[r2SCAN+rVV10] In8As7P (F-43m): G = 29 GPa, Young's modulus = 76 GPa